Q: What does r²SCAN give for Sc3TiIr4(110) surface (P4/mmm) (10.9 Å film)?
A: The average nearest-neighbor distance ⟨d_NN⟩ is 2.673 angstrom, the separation of the film's two opposite outermost atomic planes is 9.174 angstrom and the minimum interatomic distance is 2.498 angstrom.

Q: What does rev-vdW-DF2 give for a neutral tantalum antisite on the titanium site in Ba2TiTaO6 (Fm-3m) (40-atom cell) (remark: doubtful)?
A: The density of states within about 0.4 eV of the Fermi energy is 0.237 states/eV per atom.